Simulation summary

Q: What does B3LYP-D4/C-PCM with 12 explicit outer waters give for [Sb(C2H3O2)2(OH)(H2O)] in water (seesaw, singlet, ligand bound by 2 carboxyl O; ligand, in any protonation state: acetate)?
A: The ⟨r(Sb–O_carboxyl)⟩ is 2.147 Å, the mean Sb–OH bond distance is 2.002 Å, the average Sb–Ow bond distance is 2.404 Å, the number of hydrogen bonds accepted from the solute by outer-shell water molecules is 3 and the number of solute–outer water hydrogen bonds with the solute as acceptor is 5.